First-principles data

1. tetragonal spinel cobalt manganite, transition: Néel: r2SCAN+U fit to orders Weiss temperature θ from a fit to spin-configuration energies -329 K